crystal & space group & case & functional & remark & formation energy from the elements [eV per atom] \\
\hline
GeNi$_4$Si & No. 31 & - & AM05 & doubtful: it includes the strain energy of another functional's geometry & -0.52 \\
Co$_3$Ru$_7$ & No. 187 & - & PET-OMat-S (machine-learned potential) & - & 0.10 \\
S$_6$SnTiZr & No. 163 & - & MS-PBEl & doubtful: it includes the strain energy of another functional's geometry & -1.00 \\
C$_2$GeSnZr$_2$ & No. 119 & - & LDA & doubtful: it includes the strain energy of another functional's geometry & 0.42 \\
CdS$_3$Sn$_2$ & No. 65 & Cmmm-type ordering & rVV10 & doubtful: it includes the strain energy of another functional's geometry & -0.58 \\
As$_4$Ga$_4$HgS & No. 160 & - & PET-OMat-S (machine-learned potential) & - & -0.31 \\
NbSn2S2Se4 & C2/m & - & r2SCAN+rVV10 & - & -0.61 \\
BiGeLiSe$_3$ & No. 8 & - & MS1 & doubtful: it includes the strain energy of another functional's geometry & -0.50 \\